Computed values

Formula  Space group  Case  Functional  Remark  Migration barrier at +1% strain under uniaxial stress along [100] in the most favourable orientation [eV]
rhombohedral LaAlO3  R-3c  Na migration by the interstitial mechanism, path: the lowest for long-range travel, charge +1  r2SCAN  rough, as the host's stress is far from linear; it may have changed its form; not checked against measurements  1.012